First-principles data

Task: estimate the HSE12s result for KRbCo4Se4 in Cmmm (remark: doubtful).
Answer: energy of mixing from RbCo2Se2 and KCo2Se2 in the I4/mmm structure 1.461 meV/atom

Q: What does SevenNet-0 (machine-learned potential) give for Ca2PtAl3 in R-3m?
A: The elastic constant C44 is 22.32 GPa and the Poisson's ratio (Hill average) is 0.375.

Task: estimate the DFT (r2SCAN) result for As_Ge in yttrium oxyorthogermanate (Y2GeO5) in C2/c, no. 15 (site fraction 1/4).
Answer: net spin moment of the cell 1 μB and largest spin moment on one atom 0.235 μB

Task: estimate the DFT (PBEsol) result for NiAs-type AlAs in P63/mmc.
Answer: density of states within about 0.4 eV of the Fermi level 0.236 states/eV per atom

Task: estimate the DFT (r2SCAN) result for the Ni5Mo (10-10) surface in P-62m, no. 189 (thickness t = 11.3 Å).
Answer: density of states within about 0.2 eV of the Fermi level 1.137 states/eV per atom

Task: estimate the DFT (LDA) result for a neutral Pt-on-Ni antisite in CoPtNiSi3 in R3m (24-atom cell).
Answer: density of states within about 0.4 eV of the Fermi level 0.481 states/eV per atom

Task: estimate the DFT (r2SCAN) result for Ga5RuSc in P4/mmm, no. 123.
Answer: lattice constant a 4.206 Å and lattice constant c 6.668 Å

Task: estimate the DFT (r2SCAN) result for Se substituting for Te (site 4 of 5) in Hg3Zn2Te5 in Cm (1 in 15).
Answer: substitution energy -0.11 eV

Task: estimate the DFT (LDA) result for a sheet of TeSe2 in R-3m (3 layers) (remark: doubtful: the gap is so narrow that the bands may be crossed or inverted).
Answer: theoretical smallest direct gap 0.450 eV

Task: estimate the BEEF-vdW result for the (100) surface of MnFe7 in I4/mmm (9.9 Å film).
Answer: density of states within about 0.2 eV of the Fermi level 1.049 states/eV per atom, spin polarisation near the Fermi level 13.93 % and largest spin moment on one atom 2.675 μB

Q: What does DFT (PBEsol) give for Co substituting for Fe in Ba3RuFe2O9 in P-3m1 (1 in 4)?
A: The density of states within about 0.4 eV of the Fermi level is 0.478 states/eV per atom, the spin polarisation near the Fermi level is 16.03 %, the net spin moment of the cell is 17.97 μB and the largest spin moment on one atom is 2.950 μB.

Task: estimate the MS1 result for I substituting for Se (site 1 of 8) in Ta2WMoSe8 in P3m1 (1 in 24) (remark: doubtful: it includes the strain energy of another functional's geometry).
Answer: substitution energy 0.44 eV

Task: estimate the DFT (r2SCAN) result for the RuTa5 (010) surface in Cmmm, no. 65 (thickness t = 13.7 Å).
Answer: density of states within about 0.2 eV of the Fermi level 0.865 states/eV per atom

Q: What does r2SCAN+D3(BJ) give for LiZnCl3 in C2/m?
A: The formation energy is -1.68 eV/atom.

Task: estimate the hybrid DFT (HSE06) result for PtPdTi10 in C2/m, no. 12.
Answer: bulk modulus 143 GPa

Q: What does PET-OMat-S (machine-learned potential) give for the Al3RhRu2 (110) surface in P4/mmm, no. 123 (thickness t = 8.4 Å)?
A: The surface energy is 2.06 J/m2.

Task: estimate the hybrid DFT (HSE06) result for SnFeMn2 in F-43m, no. 216.
Answer: density of states within about 0.2 eV of the Fermi level 0.562 states/eV per atom, spin polarisation near the Fermi level -63.94 % and largest spin moment on one atom 4.051 μB

Q: What does DFT (PBEsol) give for AlMo4Nb2Ti in R-3m, no. 166?
A: The density of states within about 0.4 eV of the Fermi level is 0.957 states/eV per atom.

Task: estimate the DFT (PBEsol) result for MgScRhPt in F-43m.
Answer: formation energy -0.92 eV/atom

Q: What does PET-OMat-S (machine-learned potential) give for neutral V_Ca (next to 6 Ge) in InCaGe in P63/mmc, no. 194 (36-atom supercell, referenced to the pure elements)?
A: The formation energy is 2.42 eV.

Task: estimate the DFT (r2SCAN) result for neutral Ti_Nb (next to 1 C and 5 N) in Nb2Ti3CN4 in I4mm, no. 107 (supercell of 50 atoms).
Answer: mean outward shift of the defect site's first shell of neighbours -0.049 Å and largest shift of a host atom 0.061 Å

Q: What does LAK give for Si_Ga in Al2GaBAs4 in Pmm2, no. 25 (site fraction 1/4) (remark: doubtful: it includes the strain energy of another functional's geometry)?
A: The substitution energy is 1.94 eV.

Task: estimate the vdW-DF2 result for Fe_Ag in AgNCO in Cmcm, no. 63 (site fraction 1/8) (remark: doubtful: the cell isn't fully relaxed).
Answer: substitution energy 0.48 eV

Task: estimate the DFT (PBEsol) result for neutral B_P in Co2LaBP in I4mm, no. 107 (25-atom supercell, referenced to the pure elements).
Answer: formation energy 1.61 eV